| Formula | Symmetry | System | experimental value | Theory | Remark | Result |
|---|---|---|---|---|---|---|
| trigonal NiMnNa14O9 | P3 | - | - | DFT-r2SCAN | - | magnetization M 0.28 Bohr magnetons per atom |
| tetragonal Co9NbTaTi | P4mm | (100) biaxial strain, ε = -0.8% | - | DFT-PBE | - | average volume per atom 11.7 Å^3/atom |
| HfZr2Ga | Fm-3m | - | - | DFT-PBE | - | theoretical band gap 0.00 eV |
| hexagonal diamond elemental silicon | - | +2.4% axial strain along [1-100] at fixed cross-section | - | CHGNet 0.3.0 (machine-learned potential) | - | E_strain 3.550 meV/atom; tension-positive uniaxial stress 2.095 GPa |
| tetragonal CrBe12 | I4/mmm | - | - | PET-OMat-S (machine-learned potential) | - | formation energy from the elements -0.08 eV/atom |
| zinc-blende ZnO | - | - | ZnO (P63mc): shear modulus = 45.6 GPa (ceramic, pore-free); ZnO (hexagonal, P63mc): Young's modulus = 122 GPa (polycrystal, 293 K) | PBEsol+D3(BJ) | - | Hill shear modulus 37.37 GPa; isotropic Young's modulus in the Voigt–Reuss–Hill (VRH) scheme 103.6 GPa; elastic constant C11 175.1 GPa; elastic constant C12 139.7 GPa; elastic constant C44 61.28 GPa |
| trigonal Ga2InP2As | P3m1 | P = 2 GPa | - | DFT-r2SCAN | - | cell length a 3.965 Å; lattice constant c 9.813 Å; density ρ 4.862 g cm⁻³; average nearest-neighbor distance 2.406 Å; shortest center-to-vertex distance in the Ga coordination polyhedron 2.348 Å; maximum first-shell bond length around gallium 2.416 Å |
| monoclinic ZnMgBr4 | P2/m | - | - | PBE+D3(BJ) | without LO-TO splitting | highest-frequency Γ mode without LO–TO splitting 284 cm^-1 |
| NiSi2 | Fm-3m | - | - | MACE-MPA-0 (machine-learned potential) | - | B0 164 GPa |
| ScInN2 | P3m1 | +2.4% biaxial strain in the (0001) plane | - | DFT-PBE | - | average volume per atom 15.5 Å^3/atom |
| tetragonal TiPbSr2O6 | P4/mmm | - | - | DFT-PBE | - | theoretical band gap 0.20 eV |
| trigonal AlBN2 | P3m1 | (0001) biaxial strain, ε = +3% | - | HSE06@PBE | - | theoretical band gap 5.81 eV |
| monoclinic Ga3PAs2 | Cm | Imm2 ordered phase | - | AM05 | - | theoretical band gap 0.81 eV |
| Ta2TiC3 | Immm | -1.5% biaxial strain in the (010) plane | - | SevenNet-0 (machine-learned potential) | - | E_strain 9.989 meV/atom; average in-plane stress (tensile positive) -10.20 GPa |
| spinel Rh2MgO4 | Fd-3m | - | - | DFT-PBEsol | - | CBM effective mass 0.58 m0 |
| orthorhombic NbTaAsP | Imm2 | (001) biaxial strain, ε = +1.5% | - | WC | doubtful: the average over energy may be far from the value at the Fermi level itself, and can even change the other way | DOS near EF (about ±0.2 eV) 0.170 states/eV per atom |